[r²SCAN molecular dynamics] initially bare monoclinic HfO2(-111), after adding 10.7 HF per nm², one impact of a neutral 25 eV Ar atom, incident along the normal, aimed at a point 0.1 Å from the highest Hf atom, on a line that passes 1.08 Å from F 1.5 Å above the top and 1.79 Å from F 0.9 Å above the top, slab at 0 K (remark: not checked against measurements; a longer run might end differently; one trajectory, not a mean): number of the slab's bonds left broken (between the atoms that remain, after relaxing) = 2, number of new bonds in the slab (between the atoms that remain, after relaxing) = 3
[r²SCAN molecular dynamics] NH2/NH-bearing β-Si3N4(0001) (6.0 and 6.0 per nm² respectively) after 6.0 exchanges per nm² of NH2 for Cl, one impact of a neutral 50 eV Ar atom, along the normal, straight-in line passing 0.08 Å from H (z = +0.7 Å) and 0.49 Å from N (z = −0.1 Å), z from the top, slab at 0 K (remark: not checked against measurements; a longer run might end differently; one trajectory, not a mean): number of the slab's bonds left broken (between the atoms that remain, after relaxing) = 1, number of new bonds in the slab (between the atoms that remain, after relaxing) = 3
[r²SCAN molecular dynamics] α-quartz SiO2(0001) with 9.7 geminal silanols per nm², after 6.3 exchanges per nm² of OH for Cl, one impact of a neutral 25 eV Ar atom, incident along the normal, on a line that passes 1.52 Å from Cl 0.7 Å above the top and 1.33 Å from O 2.2 Å below the top, slab at 0 K (remark: not checked against measurements; a longer run might end differently; one trajectory, not a mean): number of the slab's bonds left broken = 0.00
[r²SCAN molecular dynamics] bare amorphous InGaZnO4, one impact of a neutral 35 eV Ar atom, incident along the normal, on a line that passes 0.86 Å from O 2.0 Å below the top and 1.02 Å from Zn 2.0 Å below the top, slab at 0 K (remark: not checked against measurements; one trajectory, not a mean; a learned potential made the glass): number of the slab's bonds left broken (between the atoms that remain, after relaxing) = 8, number of new bonds in the slab (between the atoms that remain, after relaxing) = 11